Simulation summary

Calculations on the vacancy-Hf pair (V_La–Hf_La) in hexagonal La2O3 [P-3m1, trigonal] (charge -3, spin 1/2, about C1 symmetry, nucleus: La with 7 O at 2.32 to 2.90 Å, 3.75 Å from the atom with the most spin) with DD-PBE0 on HSE06 geometries (remark: not fully relaxed; probably depends on the cell's size; the isotropic part lacks core polarization) yield an isotropic ¹³⁹La hyperfine coupling a of 34.5 MHz and an axial ¹³⁹La hyperfine coupling b (A∥ = a + 2b) of 5.24 MHz.